First-principles data

Within HSE06@PBE, LiLa4AuO8 (space group Cmmm, No. 65) is found to have a calculated lowest direct bandgap of 3.435 eV.

InB7P8 (space group Imm2, No. 44) was studied in PBE+D3(BJ), where its mean atomic volume equals 16.8 Å3/atom.

Zn7S4Se3 (space group R3m, No. 160) was studied in Stillinger-Weber (force field), where its G_H equals 31.22 GPa, its polycrystalline Young's modulus (Hill) equals 83.28 GPa, its single-crystal elastic constant C11 equals 125.4 GPa, its single-crystal elastic constant C12 equals 62.09 GPa, its single-crystal elastic constant C13 equals 60.32 GPa and its single-crystal elastic constant C33 equals 136.6 GPa.

Y2Sc3N5 (space group R-3m, No. 166) (-2% axial strain in the [0001] direction) was studied in PBEsol, where its calculated band gap E_g equals 0.00 eV.

γ′-Fe4C (space group Pm-3m, No. 221) (+3% axial strain in the [111] direction) was studied in PBE, where its net magnetic moment μ equals 1.64 μB per atom.

Within PBE+D3(BJ), SbBP2 (space group P3m1, No. 156) is found to have a ΔE_f of 0.23 eV per atom.

Experimentally, unstrained ZnS (cubic, F-43m) has an electron mass of 0.34 m_e. zincblende ZnS (space group F-43m, No. 216) (-1.2% (001) biaxial strain) was studied in r2SCAN, where its electron effective mass m* equals 0.19 mₑ.

Within Stillinger-Weber (force field), ZnHg3Te4 (space group Cm, No. 8) is found to have a mean atomic volume of 32.3 Å3/atom.